Simulation summary

With HSE06-D3(BJ)//r2SCAN+rVV10 with a CCSD(T) cluster correction, we obtain for the etch step (*O)3TiF + HF(g) + H2O(g) → (*O)2TiF2···*OH + H2O(g) (HF adding across the Ti-O back bond, with H2O as the proton's relay; Ti in place of the reacting Si atom) on α-cristobalite SiO$_{2}$(101) surface with 4.9 single silanols/nm² (cell area 1.63 nm²) (remark: r2SCAN+rVV10 missed its lab check on barriers) a transition state energy E$_{TS}$ referenced to the free reactants of -1.11 eV and an activation energy of the reverse reaction starting from the adsorbed products of 0.17 eV.